Calculated properties

Compound; Symmetry; experiment; Theory; Result
Cd₆Nd₂Se₉; P3̄1m; -; DFT-r2SCAN; "ρ 5.49 g/cm³; formation energy with respect to competing phases 45 meV/atom"
Nb₂O₆V; P4₂/mnm; -; DFT-r2SCAN; "ρ 5.37 g/cm³; formation energy with respect to competing phases -14 meV/atom; energy of cohesion 6.67 eV/atom"
Sn2GeRuS4; Cc; -; DFT-r2SCAN; "ρ 5.16 g/cm³; energy of cohesion 3.93 eV/atom"
RuNOF3; Aea2; -; optB86b-vdW; "ρ 3.83 g/cm³; formation energy with respect to competing phases 30 meV/atom"
Al2Si; Immm; -; DFT-r2SCAN; "ρ 3.01 g/cm³; formation energy with respect to competing phases 199 meV/atom; energy of cohesion 3.75 eV/atom; D(EF) 0.36 per eV per atom"
Ba₁₆Ga₈Nb₇O₄₈Ta; I4mm; -; DFT-r2SCAN; "ρ 6.87 g/cm³; formation energy with respect to competing phases 11 meV/atom; energy of cohesion 6.00 eV/atom"
La₂Po₃Y; P3̄m1; -; DFT-r2SCAN; "ρ 7.86 g/cm³; formation energy with respect to competing phases 23 meV/atom; energy of cohesion 4.45 eV/atom; D(EF) 0.74 per eV per atom"
BrCaHO; P6₃mc; -; r²SCAN+rVV10; "ρ 3.35 g/cm³; formation energy with respect to competing phases -66 meV/atom; energy of cohesion 4.42 eV/atom"
wurtzite BeTe; P63mc; "BeTe (F-43m): cohesive energy 661 kJ/mol (heats of formation); BeTe (zincblende, F-43m): density 5.09 g/cm³ (calculated density)"; r²SCAN+rVV10; "ρ 5.06 g/cm³; formation energy with respect to competing phases 7 meV/atom; energy of cohesion 3.65 eV/atom"
Al₄C₅Si₂; R3̄m; -; DFT-r2SCAN; "ρ 3.07 g/cm³; formation energy with respect to competing phases 72 meV/atom; energy of cohesion 5.80 eV/atom"
GaIn₃S₃Se; P2₁/m; -; r²SCAN+rVV10; "ρ 5.15 g/cm³; energy of cohesion 3.54 eV/atom"
Al₃O₆Y; C2/c; -; DFT-r2SCAN; "ρ 4.14 g/cm³; formation energy with respect to competing phases 42 meV/atom; energy of cohesion 6.64 eV/atom"